Calculated properties

Crystal; System; Functional; Remark; F-W bond distance [Å]; Bond length between adsorbate F and surface La [Å]; Height along the surface normal, measured from the adsorbate-free slab's topmost heavy atom [Å]
La2O3(0001) (hexagonal, hydroxylated, 10.0 OH/nm²); "F atom (in F5W; bonded to W, and to La of the surface) of the adsorbed product of the step O-H* + WF6 → O-WF5* + HF, coverage 0.83 per nm²"; r2SCAN+rVV10; "one of several forms of this termination; the surface is metastable, as it has a lower form; the product may have lower forms"; 2.09; 2.52; 0.4